{"formula": "amorphous SiO2 surface with an OH density of 4.1 nm⁻²", "case": "reaction Mo(CO)6 → Mo(CO)5* + CO at a full inhibitor layer of methanesulfonic acid (bound by MeSO3H + OH* → CH3SO3* + H2O; 3.4 per nm²), less one molecule per cell,, cell footprint 1.45 nm²", "xc": "r2SCAN+rVV10", "remark": "one patch of a glass that a learned potential made; the slab has a lower form", "Bader charge of the reacting O atom at the transition state [e]": -1.67, "Bader charge of the reacting Mo atom at the transition state [e]": 1.41, "Bader charge of the reacting C atom at the transition state [e]": 1.22}